Computed values

r²SCAN run on CePtAl2(001) slab (Cmcm, orthorhombic), top layer Al, then CePt finished: surface energy per unit area = 1.5 J/m²
r²SCAN run on Y4C7(001) slab (P2_1/c, monoclinic), top layer Y, then 2 C finished: surface energy per unit area = 1.8 J/m²
r²SCAN run on Co2GaGe2(10-10) slab (P-3m1, trigonal), top layer half a plane of Ga, then CoGe finished: surface energy per unit area = 1.3 J/m²
r²SCAN run on LaRu2Ge2(103) slab (I4/mmm, tetragonal), top layer Ru, then Ge finished: surface energy per unit area = 1.4 J/m²
r²SCAN run on Pt3V2S8(100) slab (Pbam, orthorhombic), top layer S, then Pt, S, S, V and S finished: surface energy per unit area = 0.3 J/m²
r²SCAN run on NpSi(021) slab (Cmcm, orthorhombic), top layer Np, then Si finished: surface energy per unit area = 1.1 J/m²
r²SCAN run on monoclinic beta-molybdenum(VI) oxide(102) slab, top layer O, then MoO finished: surface energy per unit area = 0.4 J/m²
r²SCAN+rVV10 run on Ba2Bi2O2S3(010) slab (C2/m, monoclinic), top layer Ba2Bi2O2S3, then Ba2Bi2O2S3 finished: surface energy per unit area = 0.9 J/m²
r²SCAN run on Ba6Mg7F26 (Immm), (001) surface, ending in Mg over 4 F and 3 Ba finished: surface energy per unit area = 0.7 J/m²
r²SCAN run on LaIr2Ge2(101) slab (P4/nmm, tetragonal), top layer half a plane of La, then IrGe finished: surface energy per unit area = 1.4 J/m²
r²SCAN run on Zr3Ti2Ga3(0001) slab (P6_3/mcm, hexagonal), top layer half a plane of Ti, then Zr3Ga3 finished: surface energy per unit area = 1.8 J/m²
r²SCAN+rVV10 run on příbramite (copper antimony diselenide) (Pnma, orthorhombic), (001) facet, top layer CuSe, then Se finished: surface energy per unit area = 0.3 J/m²